{"formula": "Ti3Ni4As4", "sg": "Pm", "xc": "r²SCAN", "electrons per atom (filled shells, Ti 3d)": 3.0, "band centre from the Fermi level (filled shells, Ti 3d) [eV]": -2.39, "electrons per atom (filled shells, Ni 3d)": 8.9, "band centre from the Fermi level (filled shells, Ni 3d) [eV]": -2.40, "electrons per atom (filled shells, As 4s)": 1.6, "band centre from the Fermi level (filled shells, As 4s) [eV]": -12.33}
{"formula": "Mg4SnN4", "sg": "P-1", "xc": "HSE06", "calculated band gap [eV]": 1.7}
{"formula": "NaAgSr2Cl6", "sg": "R3", "xc": "r2SCAN+rVV10", "mean electron mass [m_e]": 0.46}
{"formula": "B20 TcSi", "xc": "r²SCAN", "colour CIELAB (L*)": 75, "colour CIELAB (a*)": 0.00, "colour CIELAB (b*)": 3, "colour CIELAB (C*)": 3}
{"formula": "SbOF3", "sg": "P-1", "xc": "r2SCAN+rVV10", "elastic constant (C24) [GPa]": -1.3, "elastic constant (C25) [GPa]": -14.4, "elastic constant (C26) [GPa]": -6.7, "elastic constant (C34) [GPa]": -1.9, "elastic constant (C35) [GPa]": -24.9, "elastic constant (C36) [GPa]": -4.9}
{"formula": "SrAg2RhF8", "sg": "P2/m", "xc": "r²SCAN", "net moment [μB/atom]": 0.1}
{"formula": "Cu2U3S7", "sg": "P63", "xc": "r²SCAN", "volume [Å³/atom]": 20}
{"formula": "Ag2RuF6", "sg": "P4/mnc", "xc": "r²SCAN", "electrons per atom (filled shells, Ag 4d)": 9.9, "band centre from the valence band top (filled shells, Ag 4d) [eV]": -1.73, "electrons per atom (filled shells, Ru 4d)": 5.6, "band centre from the valence band top (filled shells, Ru 4d) [eV]": -4.05, "electrons per atom (filled shells, F 2p)": 5.6, "band centre from the valence band top (filled shells, F 2p) [eV]": -5.01}
{"formula": "Sr2ZnAsP", "sg": "Cmc21", "xc": "r2SCAN+rVV10", "field gradient Vzz (Zn) [×10²¹ V/m²]": 3.94, "field gradient's asymmetry (Zn)": 0.42, "quadrupole coupling size (Zn) [MHz]": 11.6, "highest NQR line (Zn) [MHz]": 3.37, "field gradient Vzz (As) [×10²¹ V/m²]": -11.1, "field gradient's asymmetry (As)": 0.65}
{"formula": "BaAg2ZrF8", "sg": "P2/m", "xc": "r2SCAN + SOC", "r2SCAN gap with the coupling [eV]": 2.85}
{"formula": "Y3AgSnS7", "sg": "P63", "xc": "r²SCAN", "energy above hull [meV/atom]": 41, "cohesive energy [eV/atom]": 4.87, "density [g/cm³]": 4.59, "formation energy with spin-orbit coupling [eV/atom]": -1.606}
{"formula": "AgAu5In2", "sg": "Pbam", "xc": "r²SCAN", "colour CIELAB (L*)": 89, "colour CIELAB (a*)": -2, "colour CIELAB (b*)": 8, "colour CIELAB (C*)": 8}
{"formula": "BaU2S5", "sg": "P21/c", "xc": "r²SCAN", "mean Bader basin volume (Ba) [Å³]": 25.0, "mean Bader basin volume (U) [Å³]": 19.2, "mean Bader basin volume (S) [Å³]": 25.7}
{"formula": "Ba2GaSb2", "sg": "Ibam", "xc": "r2SCAN+rVV10", "absorption of a small sphere in water (400 to 700 nm) [μm²/μm³]": 11, "absorption of a small sphere in water (700 to 1350 nm) [μm²/μm³]": 5.5}
{"formula": "La2NiPt4Ga3", "sg": "P-4m2", "xc": "r²SCAN", "states at the Fermi level [per eV per atom]": 0.51}
{"formula": "C12H14N4NiO6", "sg": "P-1", "xc": "HSE06", "calculated least direct gap [eV]": 3.50}